At the DD-r2SCAN level, Nb on the Hf site (NbHf) in monoclinic HfO$_2$ (net spin 1 μB at charge 0 and 2 μB at charge -1) (remark: such values missed their lab check) shows a PL FWHM (0 K, electron capture, initial charge 0) of 0.56 eV.
At the HISS level, the Ag interstitial ($\mathrm{Ag_{i}}$) in 4H-SiC in P6$_3$mc (net spin 1 μB at charge 0 and 0 μB at charge -1, in a metastable form at charge -1) (remark: one charge is never the lowest (negative U); such values missed their lab check) shows a free-to-bound emission linewidth at 0 K (hole capture in charge state -1) of 0.41 eV.
According to HISS, Ge on Si's site next to a vacancy of N in β-Si3N4 in P63/m (on the N site with 3 Si neighbours at a mean 1.74 Å, net spin 1 μB at charge -2 and 0 μB at charge -3, in a metastable form at charge -3) (remark: such values missed their lab check) has a free-to-bound emission linewidth at 0 K (hole capture in charge state -3) of 0.58 eV.
According to HISS, Cu on Ga's site in β-Ga2O3 in C2/m (on the Ga site with 6 O neighbours at a mean 2.00 Å, net spin 2 μB at charge 0 and 1 μB at charge -1) (remark: the host also self-traps holes; such values missed their lab check) has a free-to-bound emission linewidth at 0 K (hole capture in charge state -1) of 0.54 eV.
According to DD-r2SCAN, the Mg-Sn pair (MgSi–SnSi) in alpha-quartz SiO$_2$ (net spin 2 μB at charge +2 and 1 μB at charge +1, in a metastable form at charge +1) (remark: it has rearranged away from the named sites; the same atoms are lower as another defect; such values missed their lab check) has a PL FWHM (0 K, electron capture, initial charge +2) of 0.71 eV.
According to HISS, the Rh interstitial ($\mathrm{Rh_{i}}$) in α-Al$_2$O$_3$ in R-3c (net spin 0 μB at charge +3 and 1 μB at charge +2, in a metastable form at charge +2) (remark: such values missed their lab check) has a PL FWHM (0 K, electron capture, initial charge +3) of 0.89 eV and a free-to-bound emission linewidth at 0 K (hole capture in charge state +2) of 0.82 eV.
According to HSE06, an As antisite on the Ga site (AsGa) in zinc-blende GaAs (net spin 0 μB at charge +2 and 1 μB at charge +1) (remark: such values missed their lab check) has a PL FWHM (0 K, electron capture, initial charge +2) of 0.14 eV and a free-to-bound emission linewidth at 0 K (hole capture in charge state +1) of 0.13 eV.
At the HISS level, Li on Ga's site next to interstitial H in wurtzite GaN in P63mc (net spin 1 μB at charge 0 and 0 μB at charge -1) (remark: such values missed their lab check) shows a PL FWHM (0 K, electron capture, initial charge 0) of 0.48 eV.